Calculated properties

Compound & Space group & System & Method & Result \\
\hline
CoAl (cobalt aluminide) & Pm-3m & on the lattice of RhAl & rSCAN & density of states within about 0.2 eV of the Fermi level 0.616 states/eV per atom; mean Fermi velocity 4.614 10⁵ m/s; largest spin moment on one atom 0.773 μB \\
YScInN3 & P3m1 & - & MACE-MPA-0 (machine-learned potential) & shear modulus (Hill average) 98.33 GPa; Young's modulus (Hill average) 244.5 GPa; elastic constant C11 331.8 GPa; elastic constant C12 102.4 GPa; elastic constant C13 77.67 GPa; elastic constant C33 262.2 GPa \\